r²SCAN-D4//ωB97X-D3(BJ) run on gas-phase dissociative ionization e⁻ + Ru(allyl)2(CO)2 → Ru(allyl)(CO)2⁺ + allyl + 2 e⁻ (remark: not checked against measurements) finished: thermochemical threshold energy at 0 K = 9.55 eV